Formula; Symmetry; Functional; Result; lab value
Rh4Pd3CaO12; Im-3, cubic; DFT-r2SCAN; "permittivity at 633 nm (ε1) 8.9; permittivity at 633 nm (ε2) 7.7"; -
ZrPdIn2; Cmcm; DFT-r2SCAN; resistivity times mean free path along worst axis 24.3 ×10⁻¹⁶ Ω m²; -
Ca2P; Fm-3m, cubic; r²SCAN+rVV10; "absorption of a small sphere in water (400 to 700 nm) 9.9 μm²/μm³; absorption of a small sphere in water (700 to 1350 nm) 16 μm²/μm³"; -
ZnCu4Ni15; P4/mmm, tetragonal; DFT-r2SCAN; "mean Bader charge (Ni) -0.03 e; mean Bader charge (Cu) 0.05 e; mean Bader charge (Zn) 0.32 e"; -
Ag2PbGeS4; Ama2; DFT-HSE06; calculated band gap 2.3 eV; band gap = 1.68 eV (orthorhombic)
PtTa2Se4S2; C2/m, monoclinic; r²SCAN+rVV10; "shear modulus 23.7 GPa; Young's modulus 60.5 GPa; Poisson ratio 0.28; density 8.15 g/cm³; hydrostatic bulk modulus 35.0 GPa; universal anisotropy index 4.4"; -
AuPd4As; C2/m, monoclinic; DFT-r2SCAN; resistivity times mean free path along worst axis 26.3 ×10⁻¹⁶ Ω m²; -
BaLiSbSe3; Pbam, orthorhombic; r²SCAN+rVV10 shifted to the HSE06 gap; "refractive index at long wavelengths 2.44; electronic permittivity 5.97; refractive index at 589 nm 2.67; birefringence at long wavelengths 0.036; birefringence at 589 nm 0.063; onset of direct absorption at 1 per μm 2.53 eV"; -